Relaxed structures from a DFT study of these cases:
- H2 adsorbed on Cu2O(100) with 5.6 bridging OH per nm² (a model of copper's native oxide), carrying the product of Ru(chd)(CO)3 → Ru(chd)(CO)2* + CO
- the reaction Ru(chd)(CO)2* + H2 → Ru(chd)(CO)2(H2) (which leaves the surface) on Cu2O(100) with 5.6 bridging OH per nm² (a model of copper's native oxide), carrying the product of Ru(chd)(CO)3 → Ru(chd)(CO)2* + CO
- the reaction Ru(chd)(CO)2* + H2 → RuH(CO)2(chd·H)* (and then RuC8H10O2 leaves to the gas) on Cu2O(100) with 5.6 bridging OH per nm² (a model of copper's native oxide), carrying the product of Ru(chd)(CO)3 → Ru(chd)(CO)2* + CO
- the reaction Ru(chd)(CO)2* + H2 → Ru(chd)(CO)(H2)* + CO (with the co-reactant's H-H bond parted) on Cu2O(100) with 5.6 bridging OH per nm² (a model of copper's native oxide), carrying the product of Ru(chd)(CO)3 → Ru(chd)(CO)2* + CO

They can include metastable forms and reference structures, such as a clean host or a free molecule. Learned potentials proposed many of the starting structures, and made any amorphous part.

A slab (64 Cu, 16 H and 40 O atoms), relaxed in r2SCAN+rVV10 with the first 56 atoms held:
120
Lattice="11.9648 0 0 0 11.9648 0 0 0 30" pbc="T T F"
H 2.984 0.804 6.008
H 8.967 0.816 6.012
H 5.975 3.802 6.002
H 11.955 3.81 6.005
H 2.991 6.791 6.003
H 8.97 6.787 6
H -0.001 9.783 6.015
H 5.982 9.79 6.003
O 5.976 2.989 6.521
O 11.957 2.994 6.521
O 2.989 5.976 6.522
O 8.971 5.975 6.521
O 5.98 8.975 6.521
O 11.962 8.967 6.53
O 2.984 11.954 6.526
O 8.966 11.963 6.525
Cu 1.565 0.014 7.71
Cu 4.402 0.014 7.711
Cu 7.549 0.019 7.712
Cu 10.384 0.017 7.71
Cu 1.411 3.013 7.706
Cu 4.558 3.011 7.706
Cu 7.394 3.013 7.707
Cu 10.54 3.014 7.707
Cu 1.57 6.001 7.706
Cu 4.406 5.999 7.708
Cu 7.552 5.999 7.706
Cu 10.388 6.001 7.708
Cu 1.416 8.988 7.714
Cu 4.563 8.997 7.706
Cu 7.397 8.995 7.708
Cu 10.542 8.988 7.713
O 5.975 0.001 8.656
O 2.984 2.988 8.651
O 8.967 2.99 8.653
O 5.98 5.982 8.652
O 11.962 5.983 8.652
O 2.992 8.972 8.655
O 8.968 8.971 8.656
O 11.957 11.963 8.655
Cu 2.983 1.487 9.714
Cu 5.978 1.505 9.71
Cu 8.969 1.488 9.714
Cu 11.958 1.503 9.708
Cu 2.985 4.491 9.708
Cu 5.98 4.481 9.716
Cu 8.97 4.493 9.71
Cu 11.96 4.482 9.714
Cu 2.989 7.469 9.715
Cu 5.978 7.486 9.708
Cu 8.969 7.469 9.718
Cu 11.961 7.485 9.71
Cu 2.986 10.476 9.71
Cu 5.977 10.464 9.718
Cu 8.969 10.476 9.71
Cu 11.958 10.46 9.715
O 5.979 2.99 10.792
O 11.958 2.989 10.786
O 3.003 5.977 10.789
O 8.972 5.977 10.792
O 5.97 8.971 10.792
O 11.948 8.97 10.792
O 2.978 11.962 10.793
O 8.98 11.962 10.79
Cu 4.476 0.006 11.859
Cu 1.484 2.985 11.862
Cu 4.49 2.989 11.868
Cu 7.475 2.987 11.859
Cu 10.472 2.98 11.866
Cu 1.513 5.973 11.862
Cu 4.495 5.977 11.863
Cu 7.488 5.981 11.875
Cu 10.469 5.975 11.86
Cu 1.472 8.968 11.87
Cu 4.472 8.971 11.859
Cu 7.456 8.964 11.872
Cu 10.458 8.962 11.871
Cu 1.49 11.958 11.873
Cu 7.487 11.96 11.861
Cu 10.466 11.953 11.871
O 5.981 0.011 12.917
O 2.986 2.987 12.923
O 8.973 2.977 12.925
O 0.01 5.971 12.916
O 5.989 5.987 12.937
O 2.976 8.969 12.931
O 8.956 8.95 12.931
O 11.96 11.952 12.94
Cu 2.985 1.412 13.865
Cu 8.96 1.41 13.881
Cu 6.021 1.577 13.877
Cu 11.96 1.562 13.882
Cu 0.005 4.405 13.873
Cu 5.997 4.406 13.87
Cu 8.991 4.545 13.876
Cu 3.005 4.561 13.866
Cu 3.018 7.396 13.881
Cu 8.976 7.382 13.882
Cu 0.004 7.535 13.872
Cu 5.955 7.566 13.875
Cu 5.953 10.406 13.867
Cu 11.953 10.378 13.882
Cu 3.008 10.542 13.879
Cu 8.969 10.523 13.873
O 9.033 11.946 15.044
O 2.991 0 15.061
O 5.985 2.993 15.067
O 11.902 2.989 15.053
O 3.007 5.974 15.063
O 8.946 5.959 15.059
O 5.94 8.991 15.058
O 11.912 8.95 15.053
H 5.099 8.99 15.531
H 3.818 0.034 15.559
H 0.714 2.982 15.624
H 6.805 3.024 15.575
H 3.833 5.945 15.563
H 9.742 5.966 15.604
H 0.735 8.958 15.61
H 8.266 11.922 15.628

A molecule (8 C, 10 H, 2 O and 1 Ru atoms), relaxed in r2SCAN+rVV10:
21
pbc="F F F"
Ru -0.987 0.869 -0.039
C 1.327 -1.432 -0.799
C 1.931 -0.089 -0.39
C 1.101 0.591 0.691
C 0.21 -0.193 1.487
C -0.59 -1.118 0.798
C -0.195 -1.359 -0.632
H 1.694 -2.234 -0.155
H 1.592 -1.686 -1.826
H 2.95 -0.24 -0.018
H 2.014 0.566 -1.259
H 1.588 1.424 1.184
H 0.018 0.028 2.531
H -1.306 -1.76 1.29
H -0.742 -2.197 -1.061
C -1.311 2.433 0.845
O -1.512 3.418 1.406
C -2.8 0.79 -0.59
O -3.902 0.782 -0.913
H -0.577 1.9 -1.206
H -0.502 -0.493 -1.343
